DFT results

compound & symmetry & case & method & remark & result \\
\hline
substitutional defect Mg_W in an unsupported 2H-WS$_2$ sheet one monolayer thick & - & - & dielectric-dependent range-separated hybrid r2SCAN & such values missed their lab check & (+1/0) level relative to the valence band maximum 0.47 eV; (+1/0) level's depth below the conduction band minimum 2.46 eV; defect level ε(+1/0) with respect to the vacuum level -5.96 eV; (0/-1) level relative to the valence band maximum 1.46 eV; (0/-1) level's depth below the conduction band minimum 1.46 eV; defect level ε(0/-1) with respect to the vacuum level -4.97 eV \\
O interstitial in 1:4:1 (In:Ga:Zn) amorphous In-Ga-Zn oxide & - & at a site where it rests at charge 0 as a peroxide ion, with O bonded to Ga at 1.92 Å, Ga at 1.95 Å, and O bonded to Ga at 2.03 Å, Zn at 2.06 Å & HISS & a learned potential made the glass; not checked against measurements, and a related check on crystals missed; a single hole may be bound too weakly; one site in one model & effective correlation energy U -0.67 eV \\
Si$_4$O$_5$N$_2$ in the amorphous state & - & reaction Si-O + H2O → Si-OH + H-O of one molecule with one Si-O bond, at one 1.67 Å bond picked for a low product, with the attacked Si bonded to 3 O and 1 N, and the leaving O to 2 Si at an angle of 91° to the bond & PBE0-D3(BJ) on r2SCAN+rVV10 geometries & a learned potential made the glass; the highest of 3 saddles & calculated E$_g$ (Γ point, TS) 6.16 eV \\
gaseous Zn(allyl)2 & - & name: bis(allyl)zinc & binary-encounter-Bethe (BEB) theory on Hartree-Fock orbitals with an ωB97M-V threshold & not checked against measurements & total ionization cross section at an incident electron energy of 70 eV 17.8 Å²; total ionization cross section at an incident electron energy of 100 eV 17.4 Å²; total ionization cross section at an incident electron energy of 200 eV 14.0 Å²; total ionization cross section at an incident electron energy of 500 eV 8.45 Å²; total ionization cross section at an incident electron energy of 1000 eV 5.23 Å² \\
CuAl$_2$ (copper dialuminide) & I4/mcm & Ge substituting for Cu & r2SCAN + defect scattering theory & not checked against measurements & Δρ$_0$,avg/c in the dilute limit 2.80 μΩ cm per at.%; specific residual resistivity along the a axis (dilute limit) 2.98 μΩ cm per at.%; dilute-limit defect resistivity per at.% for current along c 2.44 μΩ cm per at.% \\
gas-phase dissociative electron attachment e⁻ + SnMeF → SnMe⁻ + F & - & - & CCSD(T)//ωB97X-D3(BJ) & not checked against measurements & thermodynamic threshold energy at 0 K 4.18 eV \\
gas-phase dissociative ionization e⁻ + MoO2Cl(OtBu) → MoO2(OtBu) + Cl⁺ + 2 e⁻ & - & - & B2GP-PLYP-D3(BJ)//ωB97X-D3(BJ) & not checked against measurements & thermodynamic threshold energy at 0 K 17.36 eV \\
CCH2CH2CCCH2CHC adsorbed on Ir(111) & - & - & rev-vdW-DF2 & - & d$_{min}$(C–Ir), adsorbate C to surface Ir 1.95 Å; longest C–C bond in the adsorbed species 1.55 Å \\
WN & Pm-3m & interstitial Zn & RPBE on r2SCAN geometries & not checked against measurements & dissolution energy of Zn, referenced to bulk Zn 1.94 eV \\
reactant complex of the gas-phase reaction MoH2Cp2 + SiH3OSiOSiH3 → MoH(SiH(OSiH3)2)Cp2 & - & singlet; second reactant: a molecular model of a twofold Si, which is a silylene; surface modeled: silica & ωB97M-V//ωB97X-D3(BJ) & not checked against measurements & H$_{rel}$ (298 K, separated reactants as zero) -39.5 kJ mol⁻¹ \\
carbon-bridged OSG (SiCOH) with bridging CH$_2$:O = 1:3 (model Si$_{32}$C$_{16}$O$_{48}$H$_{32}$) & - & one He atom, at one cell's bottleneck, in a ring of 8 Si, 2 C and 6 O atoms, centred 1.22 Å from the nearest atom of the undisturbed glass, closest contact He to H 2.13 Å & transition-state theory on r2SCAN+rVV10 & not checked against measurements; the glass is a bond-switching model; uncertain by an order of magnitude or more; a real film may be far more permeable & cell-specific log10 permeability (mol/(m s Pa), dilute gas, T = 25 °C) -16.2; cell-specific log10 permeability (mol/(m s Pa), dilute gas, T = 200 °C) -14.9; cell-specific log10 permeability (mol/(m s Pa), dilute gas, T = 400 °C) -14.2 \\
dissociation of gaseous IrH(PF$_3$)$_4$ into IrH(PF$_3$)$_3$ and PF$_3$ & - & - & ωB97M-V//ωB97X-D3(BJ) & not checked against measurements & bond dissociation energy at 0 K 1.86 eV \\
amorphous InGaZnO4 of low density (5.53 g/cm³) & - & O atom (bonded to 1 In and 2 Ga at 1.84 to 2.17 Å), defect-free, quenched sample 1 & r²SCAN & such values missed their lab check; a learned potential made the glass & electric quadrupole coupling constant C_Q of the O-17 nucleus 4.44 MHz; electric-field-gradient (EFG) asymmetry η 0.34 \\
bare monoclinic WO3(001) & - & ordered monolayer of the alcohol C12H26O (R-OH → RO* + H*, R = dodecyl, H* on a surface anion) & optB88-vdW on rev-vdW-DF2 geometries & this kind of calculation missed its lab check; at one density or more, protons moved, so the layer isn't quite the equation's product & molecular surface concentration (1.84 or 3.69, whichever has the lower energy per molecule) 3.69 molecules/nm² \\
the gas-phase reaction Mg(NiPr2)2 → Mg(NiPr2) + NiPr2 & - & - & PBE0-D3(BJ) & not checked against measurements & enthalpy of bond dissociation at 298 K 289.0 kJ mol⁻¹; molar reaction entropy Δ_rS_m at 298 K and 1 bar 195 J/(mol K) \\
the gas-phase reaction Hf(NMe2)3(NEtMe) → Hf(NMe2)3 + NEtMe & - & - & r2SCAN-D4//PBE0-D3(BJ) & not checked against measurements & enthalpy of bond dissociation at 298 K 364.0 kJ mol⁻¹ \\
α-quartz silicon(IV) oxide & - & Pt substituting for Si & G0W0 from r2SCAN + r2SCAN relaxation energies & spin-orbit coupling matters here, and is left out; less sure for a partly filled d or f shell; a charge may not be stable; an unsure finite-size correction; the carriers may be the host's own; the host's gap may be too narrow; a doubtful quasiparticle; not converged with the cell's size; not checked against measurements & (+2/+1) level relative to the valence band maximum 0.56 eV \\
amorphous oxide of Ga and Zn in the atomic ratio 2:1 & - & O atom (bonded to 2 Ga and 1 Zn; 2.94 Å from the defect) at an O vacancy holding one H (charge +1; as H on metal; the missing O was bonded to 2 Ga and 1 Zn; nearest metals Ga at 1.8 Å, Zn at 2.0 Å, Ga at 2.5 Å, Zn at 3.1 Å and Ga at 3.3 Å) & HSE06 on r2SCAN geometries & such values missed their lab check; a learned potential made the glass & electric quadrupole coupling constant C_Q of the O-17 nucleus 6.19 MHz \\
NH$_3$ adsorbed on a freestanding MoS$_2$ monolayer with one S vacancy per 16 top-layer S sites & - & coverage 0.72 per nm², intact & r2SCAN+rVV10 & - & adsorbate charge state from Bader charge analysis (net charge, electron gain negative) 0.09 e; vacuum-level change caused by the adsorbate -0.40 eV \\
cleavage of the SnH(CO)–H bond in gas-phase SnH$_2$(CO) & - & - & B2GP-PLYP-D3(BJ)//ωB97X-D3(BJ) & not checked against measurements & bond dissociation energy at 0 K 2.46 eV \\
gaseous PtCl(CO)⁻ & - & anion of: carbonylchloroplatinum & ωB97M-V//ωB97X-D3(BJ) & - & spin multiplicity of the ground state 1 \\
an extra F atom in amorphous TaN & - & in one cell, at the most stable site, with nearby atoms Ta 2.11, Ta 2.12, Ta 2.49 Å away, without zero-point energy & PBEsol on rescaled r2SCAN geometries & not checked against measurements; a learned potential made the glass & E$_{sol}$ (most stable site, per atom, vs. F$_2$ gas) -3.57 eV \\
a-Si$_3$N$_4$ surface bearing 4.3 NH$_2$ groups and 4.3 NH groups per nm² & - & reaction N-H* + Ru(EtCp)(NC4H4) → N-Ru(EtCp)* + pyrrole (Ru(EtCp)(NC4H4) = (ethylcyclopentadienyl)(pyrrolyl)ruthenium) at a full inhibitor layer of acetic acid (bound by AcOH + NH2* → C2H3O2* + NH3; 4.3 per nm²), less one molecule per cell,, 1.16 nm² cell, gas at 10 Pa & transition-state theory on optB88-vdW//r2SCAN+rVV10 & not checked against measurements; its edge-sharing tetrahedra may be unusually reactive; one patch of a glass that a learned potential made; the slab has a lower form; with estimated vibrations & Arrhenius activation energy for reaction from the adsorbed state (250 °C) 1.95 eV; decadic logarithm of the rate coefficient in s⁻¹ for reaction out of the adsorbed state at 250 °C -6.6; log10(k$_{rev}$/s⁻¹) at 250 °C 12.9; E$_a$,des of the gaseous product at 250 °C (Arrhenius) 1.02 eV; log10 of the first-order rate constant for desorption of the gaseous product in s⁻¹ at 250 °C 8.8; base-10 logarithm of the reactive sticking coefficient, 250 °C -17.7 \\
the reaction RhCl(CO)2* → RhCl(CO)* + CO* on Rh(111) precovered with 6.0 H per nm² & - & 1.01 nm² cell & rev-vdW-DF2 & the saddle has no imaginary mode on a rigid slab; the saddle is mainly another motion than the bond's breaking & d(Rh–C) at the transition state for the bond being cleaved 2.13 Å; Bader charge on the adsorbate in the transition state (net) -0.57 e; zero-point energy correction to the forward activation energy -0.03 eV \\